First-principles data

We ran DFT-LDA on monoclinic (P21/c) HfO2 with Ho on 18.8% of the cation sites and compensating vacancies on 4.69% of the O sites (stress-free, one quasi-random Hf26Ho6O61 cell) (remark: not checked against measurements) and found that its one third of the trace of the optical dielectric tensor is 4.79. We ran r²SCAN on an O atom (bonded to 3 In and 1 Ga at 1.94 to 2.41 Å) in a-InGaZnO (In:Ga:Zn = 3:1:1) (defect-free, melt-quenched sample 8) (remark: such values missed their lab check; a learned potential made the glass; the sign means little, as η is near 1) and found that its ¹⁷O C_Q is 1.79 MHz and its electric-field-gradient (EFG) asymmetry η is 0.94. When the band of the Hf-O stretch of OH bonded to Al and Hf (one mode per cell) at the reacting site after the step O-H* + AlMe3 → O-AlMe2* + CH4 on hydroxylated m-HfO2(-111) with 2.3 terminal and 2.3 bridging OH groups per nm² (1.3 nm² surface cell) is calculated with GGA-PBEsol (remark: such values missed their lab check in r2SCAN+rVV10; the product may have lower forms; less sure, as it couples to atoms that were held), the harmonic frequency is 403 1/cm. We ran TASK on a regular Ge-Ge bond near the GeO2/Ge(001) interface with an O atom added (at a depth of 1.1 Å in the Ge from interface 1) (remark: one site in one model; one charge is only metastable; the same calculation in HSE06 missed its lab check) and found that its trap energy E_T − E_V for the 0/-2 transition, referenced to the Ge valence band is 1.28 eV. When gaseous SiCl2(SMe) (name: dichloro(methanethiolato)silicon) is calculated with G0W0@ωB97X-D3(BJ)//ωB97X-D3(BJ) (remark: not checked against measurements), the E_B of occupied level 13 (numbered from the HOMO, degenerate levels grouped) is 16.8 eV, the E_B of occupied level 14 (numbered from the HOMO, degenerate levels grouped) is 17.2 eV, the E_B of occupied level 15 (numbered from the HOMO, degenerate levels grouped) is 21.2 eV, the E_B of occupied level 16 (numbered from the HOMO, degenerate levels grouped) is 24.7 eV, the E_B of occupied level 17 (numbered from the HOMO, degenerate levels grouped) is 25.3 eV and the E_B of occupied level 18 (numbered from the HOMO, degenerate levels grouped) is 26.0 eV. We ran r²SCAN+rVV10 on a C atom (bonded to 3 H and Si; C-Si 1.87 Å) of intact adsorbed SiMe2(NMe2)2 on amorphous Al2O3 with 7.2 F per nm² (coverage 0.90 per nm²) (remark: one small patch, and a learned potential made the glass; the surface is metastable, as it has a lower form) and found that its bond distance R(C–H) is 1.09 Å and its z coordinate relative to the highest non-hydrogen atom of the slab without adsorbate is 3.2 Å. When an ordered monolayer of the carboxylic acid C13H10O2 (R-COOH → RCOO* + H*, R = biphenyl-4-yl, H* on a surface anion) on pristine (10-10) surface of wurtzite ZnO is calculated with rev-vdW-DF2 (remark: this kind of calculation missed its lab check), the packing density with the lowest energy per molecule among 2.39, 2.98 and 3.98 is 2.98 molecules/nm². When the dissociation of adsorbed AlH(CH3)F into adsorbed Al(CH3)F and H on the Al/Ru-terminated RuAl(110) surface is calculated with harmonic transition-state theory on optB88-vdW//rev-vdW-DF2 (remark: the same calculation in rev-vdW-DF2 missed its lab check on barriers), the log₁₀ of the forward rate constant k_f (s⁻¹) at 200 °C is 11.0, the log₁₀ of the forward rate constant k_f (s⁻¹) at 300 °C is 11.4, the log₁₀ of the forward rate constant k_f (s⁻¹) at 400 °C is 11.7, the base-10 logarithm of the per-site reverse rate constant in s⁻¹ at 300 °C and unit coverages is 13.1 and the log10 γ at 300 °C, γ = reaction probability per gas-surface collision is 0.0. We ran r²SCAN+rVV10 on the etch step (*O)SiF3 + HF(g) + NH3(g) → *OH + NH3(g) + SiF4(g) (HF breaking the last Si-O back bond, with NH3 as the proton's relay; once the site has reacted with 2 HF) on α-cristobalite SiO2(101) slab terminated with F at an areal density of 4.9 nm⁻² (cell area 1.63 nm²) (remark: this method missed its lab check on barriers; a barrierless path may exist; a higher saddle may lie on the way; the saddle covers only a later part of the step) and found that its E_act (measured from the beginning of the reaction pathway) is 0.45 eV, its relative TS energy (separated reactants = 0) is -1.37 eV and its overall reaction barrier, taken as the greatest climb from any state to a later one on the energy profile including desorption is 1.64 eV. We ran PW6B95-D3(BJ)//ωB97X-D3(BJ) on the product complex of the vapor-phase ligand redistribution VCl4 + BH3 → VHCl3 + BH2Cl (spin doublet) (remark: not checked against measurements) and found that its enthalpy at 298 K with respect to the infinitely separated reactants is -73.4 kJ/mol. We ran r²SCAN on the magnesium-carbon pair (Mg_Si–C_Si) in 4H-SiC (hexagonal and quasi-cubic Si sites, net spin 2 μB at charge 0 and 1 μB at charge -1, metastable configuration at charge -1) (remark: the spin is unsure; such barriers missed their lab check, and real ones can be far lower) and found that its classical activation energy for hole capture at charge -1, from the CC diagram is 0.13 eV and its Marcus barrier height for hole trapping at the defect with charge -1 is 0.07 eV. We ran r²SCAN on HSE06 geometries on the zinc-boron pair (Zn_Ga–B_Ga) in wurtzite GaN (charge 0, spin 1/2, about C1 symmetry, nucleus: Ga with 4 N at 1.92 to 1.94 Å, 1.93 Å from the atom with the most spin) (remark: the isotropic part lacks core polarization; in a test radical the isotropic part was over 25% off the all-electron value) and found that its ⁶⁹Ga isotropic hyperfine coupling is -108 MHz and its ⁶⁹Ga anisotropic hyperfine parameter b (A∥ = a + 2b) is -0.82 MHz. When a vanadium-on-lead substitution in O6 Pb2 Ti1 Zr1 (R3m) (Wyckoff 3a site, 9-fold coordinated by O, mean neighbour distance 2.77 Å) is calculated with r²SCAN, the Bader charge of the V atom in charge state +3 is 2.26 e, the Bader charge of the V atom in charge state +1 is 1.86 e, the Bader charge of the V atom in charge state 0 is 1.52 e and the Bader charge of the V atom in charge state -2 is 1.16 e. We ran HSE on Hf on Si's site next to Hf on Si's site in β-Si3N4 (P63/m) (in its lowest form at each charge) (remark: not checked against measurements) and found that its charge-state -1 relaxation volume, Fermi level pinned to the valence band edge is 25.2 Å3 and its relaxation volume at charge -1, Fermi level at the bottom of the conduction band is 23.0 Å3. When the reaction CHCHCO* → C2H2* + CO* on Ir(100) is calculated with rev-vdW-DF2 (remark: not checked against measurements), the reaction energy at infinite separation of the adsorbed species is -1.49 eV. We ran LAK ΔSCF on r²SCAN geometries on a Ga atom (neighbours O at 1.80, 1.88 and 1.92 Å; H at 1.63 Å; nearest metal In at 2.97 Å; 1.63 Å from the defect) at interstitial H (charge -1; as H on metal; nearest metals Ga at 1.6 Å, In at 2.0 Å, Zn at 3.0 Å, Ga at 3.1 Å and In at 3.5 Å) in a-InGaZnO (In:Ga:Zn = 2:3:1) (remark: not checked against measurements; a learned potential made the glass; usually not the lowest form at this charge; includes a lasting rearrangement of the glass; without the cell's charged background, about 0.2 eV higher per unit of positive charge) and found that its E_B(Ga 2p) − ⟨E_B(Ga 2p, defect-free film)⟩ is -0.48 eV. When 2H-phase MoS2 (P63/mmc) with 1.56% N-for-S substitution (dopant concentration 5.8×10²⁰ cm⁻³) (bulk layered compound, periodic impurities in the neutral charge state, lattice vectors from r2SCAN+rVV10 before doping, SOC off) is calculated with r²SCAN on r²SCAN+rVV10 geometries (remark: the same calculation in HSE06 missed its lab check), the calculated E_g(charged) − E_g(neutral) for the undoped host with as many holes in jellium is 0.007 eV, the optical mass of the pristine host at the same hole density with compensating jellium is 0.848 m0 and the unscreened plasma frequency ħω_p (undoped host, same hole density, compensating jellium) is 0.968 eV. When an O atom (bonded to 4 In at 2.12 to 2.38 Å) in amorphous indium-zinc oxide (2:1 In:Zn) (defect-free, melt-quenched sample 4) is calculated with HSE06 on r²SCAN geometries (remark: such values missed their lab check; a learned potential made the glass), the ¹⁷O C_Q is -1.87 MHz. When W on C's site in Si2CN4 (Aea2) (with the pure elements as reservoirs) is calculated with rev-vdW-DF2 with HSE06 band edges (remark: not converged with the cell's size; not checked against measurements), the defect formation energy with E_F halfway between the VBM and CBM is 2.87 eV and the defect charge state q (E_F at midgap) is 0.00 e. We ran binary-encounter-Bethe (BEB) theory on Hartree-Fock orbitals with an ωB97M-V threshold on gaseous GeMe3(CF3) (name: trimethyl(trifluoromethyl)germane) (remark: not checked against measurements; its ionization threshold is unsure) and found that its Maxwellian EII rate coefficient at kT_e = 2 eV is 1.5e-16 m³/s, its Maxwellian EII rate coefficient at kT_e = 3 eV is 1.6e-15 m³/s and its Maxwellian EII rate coefficient at kT_e = 5 eV is 1.3e-14 m³/s. When an O atom (neighbours Zn at 1.95 Å (which has 4 O), In at 2.16 Å (5 O), In at 2.17 Å (6 O), In at 2.47 Å (5 O)) in amorphous indium-zinc oxide (5:1 In:Zn) (defect-free, melt-quenched sample 5) is calculated with LAK ΔSCF on r²SCAN geometries (remark: not checked against measurements; a learned potential made the glass), the E_B(O 1s) − ⟨E_B(O 1s, defect-free film)⟩ is 0.32 eV. We ran LDA on rescaled PBEsol geometries on the (3 3 -2)-oriented surface of Mo1 Si2 (C11b, vicinal (110) surface, unreconstructed, edge termination with the third lowest PBEsol energy at intermediate chemical potentials midway between the pure elements, Si-poor by 1 atom per period relative to crystal and terraces, least-coordinated atom Mo with 5 nearest neighbours) (remark: not checked against measurements) and found that its work function Φ is 4.08 eV. When Pt on Zr's site in monoclinic ZrO2 (P21/c) (charge +2, spin 1, about C1 symmetry, nucleus: Zr with 7 O at 2.05 to 2.28 Å, 3.72 Å from the atom with the most spin) is calculated with DD-PBE0 on HSE06 geometries (remark: hardly checked against measurements for such a metal; a lower, rearranged state exists; the isotropic part lacks core polarization), the Zr-91 spin-dipolar hyperfine constant A_dip (A∥ = A_iso + 2A_dip) is -1.20 MHz. We ran r²SCAN on an H on metal at an O vacancy holding two H (charge 0) in amorphous indium-zinc oxide (1:1 In:Zn) (remark: such values missed their lab check, which had only other elements; a learned potential made the glass; some sites aren't minima in HSE06; some sites include a lasting rearrangement of the glass) and found that its ²H C_Q magnitude (mean of 14 sites) is 0.057 MHz, its min. absolute ²H QCC (C_Q, 14 sites) is 0.037 MHz, its largest absolute ²H quadrupole coupling constant C_Q among 14 sites is 0.091 MHz, its 1σ variation over 14 sites in the unsigned ²H NMR quadrupolar coupling C_Q is 0.014 MHz, its mean absolute value of C_Q(H-2) over the 5 sites bonded to 2 In is 0.063 MHz and its mean absolute value of C_Q(H-2) over the 3 sites bonded to 3 In is 0.049 MHz. When the defect pair of interstitial hydrogen and off-center fluorine substituting for ruthenium in Ru (P63/mmc) (96 atoms in the defect-free supercell) is calculated with r²SCAN, the F–H distance in the lowest-energy configuration found is 2.23 Å. We ran r²SCAN on interstitial silicon (Si_i) in cubic BN (remark: the guest may have taken a host atom's site) and found that its distance between Si and its nearest neighbor N in the +1 charge state is 1.70 Å and its distance between Si and its nearest neighbor N in the -1 charge state is 1.72 Å. When the reaction Ti(acnac)* + Hacnac(g) → Ti(acnac)2* + H* (on O) (acnac = 4-iminopent-2-en-2-olate) at a top Ti atom (originally bonded to 5 O) on bare r-TiO2(110) (r = rutile) (1.15 nm² supercell) is calculated with RPBE//r²SCAN+rVV10 (remark: not checked against measurements; a state may be metastable; crowded by its periodic images; sensitive to the slab's thickness), the reaction energy of ligand uptake is 0.47 eV. When interstitial H at the Σ5 (310)[001] symmetric tilt grain boundary in diamond-cubic Si (charge 0, one solute atom per 0.94 nm²) is calculated with HSE (remark: not checked against measurements), the segregation energy from interstitial solution in bulk silicon to the energetically most favourable site (negative if bound) is -0.53 eV. We ran rev-vdW-DF2 on a single Bi atom adsorbed on monolayer WSe2 (remark: the same calculation in r2SCAN+rVV10 missed its lab check on metal adatoms; a closer site of lower spin may have been missed) and found that its adatom adsorption energy, E_ads = E(slab+atom) − E(slab) − E(atom) is -0.339 eV. We ran r²SCAN+rVV10//rev-vdW-DF2 on Ti(CH3)2Cp2 adsorbed on Si-terminated C54-TiSi2(111) precovered with 2.8 (Cp) per nm² (supercell area of 1.82 nm²) (remark: the same calculation in rev-vdW-DF2 missed its lab check on clean surfaces) and found that its adsorption energy E_ads (negative = bound) is -0.85 eV and its adsorption energy relative to that on the clean surface (positive = destabilized) is -0.15 eV. When the etch step *OH + *OH → *O + H2O(g) (H2O forming from OH and a neighbouring OH; once the site has reacted with 2 HBr) on bare monoclinic WO3(001) (1.08 nm² cell) is calculated with HSE06-D3(BJ)//r²SCAN+rVV10 (remark: not checked against measurements; the initial surface may have a lower form), the overall reaction energy to the desorbed products is 0.23 eV and the energy of reaction to the adsorbed products, desorption energy not included is -0.39 eV. When B diffusion along the Σ17 (530)[001] symmetric tilt grain boundary in bcc Mo is calculated with r²SCAN (remark: this method missed its lab check), the excess energy of B on a substitutional site over the most favorable B configuration there is 1.68 eV and the energy difference between interstitial B and the most stable state of B there is 0.00 eV.